r²SCAN gives Au₃Ho [Pmmn] a volumetric mass density of 16.08 g/cc, an E_compound − E_competing phases of -23 meV/atom and a N(EF) of 0.31 per eV per atom. Experimentally, Fe2O5P (Pnma) has a density of 4.18 g/cm³ (single crystal, direct density measurement). r2SCAN+U gives Fe₂O₅P [C2/c] a volumetric mass density of 4.11 g/cc and an E_compound − E_competing phases of 2 meV/atom. r²SCAN predicts that Bi₂NaKS₄ [C2/m] has a volumetric mass density of 4.91 g/cc and a cohesive energy per atom of 3.18 eV atom⁻¹. rev-vdW-DF2 gives Nb9Pd [R-3m] a volumetric mass density of 8.93 g/cc and a N(EF) of 1.00 per eV per atom. r²SCAN gives OsTi₆Ge [Pm3̄] a volumetric mass density of 7.18 g/cc, an E_compound − E_competing phases of 79 meV/atom, a cohesive energy per atom of 5.41 eV atom⁻¹ and a N(EF) of 0.71 per eV per atom. r2SCAN+rVV10 gives Ca2AsCl [R-3m] a volumetric mass density of 3.03 g/cc, an E_compound − E_competing phases of 24 meV/atom and a cohesive energy per atom of 4.15 eV atom⁻¹. GGA-PBEsol gives Sn₃SrBa₃Si [Cm] a volumetric mass density of 5.22 g/cc and a N(EF) of 0.37 per eV per atom. r²SCAN predicts that Sr₂CO₆Se [Pm] has a volumetric mass density of 4.23 g/cc, an E_compound − E_competing phases of 19 meV/atom and a cohesive energy per atom of 5.32 eV atom⁻¹. r²SCAN predicts that CsV3O6(SeO3)(TeO3) [P63] has a volumetric mass density of 4.42 g/cc and a cohesive energy per atom of 4.97 eV atom⁻¹. r²SCAN predicts that Sc₂MgO₄ [Fd3̄m] has a volumetric mass density of 3.54 g/cc, an E_compound − E_competing phases of 45 meV/atom and a cohesive energy per atom of 6.58 eV atom⁻¹. r²SCAN predicts that Hf2IrCuSn2 [I-42d] has a volumetric mass density of 11.58 g/cc, an E_compound − E_competing phases of -103 meV/atom and a cohesive energy per atom of 5.70 eV atom⁻¹. r²SCAN predicts that Mg₄BaSi₂ [P4₂/mnm] has a volumetric mass density of 2.90 g/cc, an E_compound − E_competing phases of 54 meV/atom, a cohesive energy per atom of 2.85 eV atom⁻¹ and a N(EF) of 0.35 per eV per atom. GGA-PBEsol predicts that SnGa₂Pt₂ [P3̄m1] has a volumetric mass density of 11.67 g/cc and a N(EF) of 0.37 per eV per atom. r²SCAN gives TiFe₂Si [P4/mmm] a volumetric mass density of 6.90 g/cc, a cohesive energy per atom of 5.08 eV atom⁻¹ and a N(EF) of 0.056 per eV per atom. r²SCAN gives Be₂Ni₅H₂ [P4/mmm] a volumetric mass density of 7.43 g/cc, an E_compound − E_competing phases of 12 meV/atom, a cohesive energy per atom of 4.15 eV atom⁻¹ and a N(EF) of 0.43 per eV per atom. r2SCAN+rVV10 gives Rb3PdC2F [P4/mmm] a volumetric mass density of 3.74 g/cc, an E_compound − E_competing phases of 67 meV/atom and a cohesive energy per atom of 4.10 eV atom⁻¹.